With CCSD(T)//ωB97X-D3(BJ), we obtain for HNiPr2 → NiPr2 + H (gas phase) (parent molecule: diisopropylamine) (remark: not checked against measurements) a bond dissociation energy at 0 K of 3.98 eV. With ωB97M-V//ωB97X-D3(BJ), we obtain for the gas-phase dissociation AgCl(PMe3) → AgCl + PMe3 (remark: not checked against measurements) a bond dissociation energy at 0 K of 1.76 eV. With ωB97M-V//ωB97X-D3(BJ), we obtain for the gas-phase dissociation Hdmpd → (CH3)2CCHC(CH2)2 + H (parent molecule: 2,4-dimethyl-1,3-pentadiene) (remark: not checked against measurements) a bond dissociation energy at 0 K of 3.76 eV. Calculations on the gas-phase dissociation InMe2(CH2Ph) → InMe2 + CH2Ph with ωB97M-V//ωB97X-D3(BJ) (remark: not checked against measurements) yield a bond dissociation energy at 0 K of 2.27 eV. Calculations on SnCl(NH2)2 → Sn(NH2)2 + Cl (gas phase) with B2GP-PLYP-D3(BJ)//ωB97X-D3(BJ) (remark: not checked against measurements) yield a bond dissociation energy at 0 K of 1.98 eV. With B2GP-PLYP-D3(BJ)//ωB97X-D3(BJ), we obtain for the gas-phase dissociation 1-C4F8 → C2F5 + C2F3 (parent molecule: octafluoro-1-butene) (remark: not checked against measurements) a bond dissociation energy at 0 K of 4.51 eV. With PBE0-D3(BJ)//ωB97X-D3(BJ), we obtain for the gas-phase dissociation Zr(SiMe3)Cl3 → ZrCl3 + SiMe3 (remark: not checked against measurements) a bond dissociation energy at 0 K of 2.37 eV. With ωB97M-V//ωB97X-D3(BJ), we obtain for GaClBr2 → GaClBr + Br (gas phase) (remark: not checked against measurements) a bond dissociation energy at 0 K of 3.43 eV. With PBE0-D3(BJ)//ωB97X-D3(BJ), we obtain for the gas-phase dissociation MoO2(acac)2 → MoO2(acac) + acac (acac: acetylacetonato) (remark: not checked against measurements) a bond dissociation energy at 0 K of 3.06 eV. With PBE0-D3(BJ)//ωB97X-D3(BJ), we obtain for the gas-phase dissociation SnCp2 → SnCp + Cp (remark: not checked against measurements) a bond dissociation energy at 0 K of 2.70 eV. With r2SCAN-D4//ωB97X-D3(BJ), we obtain for the gas-phase dissociation In(C5Me5)Me2 → In(C5Me5)Me + CH3 (remark: not checked against measurements) a bond dissociation energy at 0 K of 2.14 eV. Calculations on the gas-phase dissociation CuCl(PF3) → Cu(PF3) + Cl with B2GP-PLYP-D3(BJ)//ωB97X-D3(BJ) (remark: not checked against measurements) yield a bond dissociation energy at 0 K of 5.03 eV. Calculations on the gas-phase dissociation Ti(O)H → TiO + H with r2SCAN-D4//ωB97X-D3(BJ) (remark: not checked against measurements) yield a bond dissociation energy at 0 K of 2.38 eV. Calculations on the gas-phase dissociation InH(NEt2) → InH + NEt2 with PBE0-D3(BJ)//ωB97X-D3(BJ) (remark: not checked against measurements) yield a bond dissociation energy at 0 K of 1.03 eV. Calculations on the gas-phase dissociation MoOBr4 → MoOBr3 + Br with PBE0-D3(BJ)//ωB97X-D3(BJ) (remark: not checked against measurements) yield a bond dissociation energy at 0 K of 1.39 eV. Calculations on the gas-phase dissociation SiHF2Br → SiHFBr + F with PBE0-D3(BJ)//ωB97X-D3(BJ) (remark: not checked against measurements) yield a bond dissociation energy at 0 K of 6.48 eV.